monoclinic Bi3SbTe4Br4 (space group Cm) was studied in rVV10 (remark: doubtful), where its electron effective mass equals 0.45 electron masses.